compound	system	theory	remark	result
α-cristobalite SiO<sub>2</sub>(101) terminated by 4.9 non-geminal single silanol groups per nm²	reaction O-HfBr3* + H2O → O-HfBr2(OH)* + HBr (co-reactant's ligand exchange; following O-H* + HfBr4 → O-HfBr3* + HBr; the grafted Hf is bonded to one O and one OH of the surface), 1.63 nm² supercell	transition-state theory on rev-vdW-DF2//r²SCAN+rVV10	r2SCAN+rVV10 missed its lab check on barriers; the products lie above the transition state	log10 of the rate constant in s⁻¹ from the adsorbed state at 400 °C 7.9
H-covered Si(001)-2×1 with rebonded SB steps	reaction BCl3(g) + H* → BCl2* + HCl(g) (exchange with a surface group; the two bonds swap partners) at a surface Si atom that is rebonded to a step, 4.73 nm² cell	transition-state theory on ωB97M-V//r²SCAN+rVV10 with a CCSD(T) cluster correction	not checked against measurements	log10 of the rate constant in s⁻¹ from the adsorbed state at 800 °C 4.8; log10 of the rate constant in s⁻¹ from the adsorbed state at 1000 °C 6.0
hydrogen-passivated (2×1) reconstruction of the silicon (001) surface, outside the reaction site	reaction SiH2Cl* + H* → SiH2* + HCl(g) (elimination from an adsorbed fragment; the group's Cl leaves with the other site's H, and its Si atom bonds to that site) at neighbouring atoms of two dimers in one row (Ge-SiH2Cl and Ge-H), 2.36 nm² supercell	transition-state theory on RPBE//r²SCAN+rVV10	not checked against measurements	common logarithm of the rate constant in s⁻¹ for going from the path's initial state over the barrier at 400 °C -5.1; common logarithm of the rate constant in s⁻¹ for going from the path's initial state over the barrier at 600 °C -0.9; common logarithm of the rate constant in s⁻¹ for going from the path's initial state over the barrier at 800 °C 1.8; common logarithm of the rate constant in s⁻¹ for going from the path's initial state over the barrier at 1000 °C 3.6